Computed values

Formula  Space group  Method  Volumetric mass density [g cm⁻³]  Decomposition energy (negative if stable) [meV/atom]  E_coh [eV per atom]  Density of states at the Fermi level [per eV per atom]
HfZr4N  C2/c  r²SCAN  7.72  13  6.35  0.62
intermetallic Ba2La2Cu5Au  P-3m1  r²SCAN  6.51  37  3.74  0.70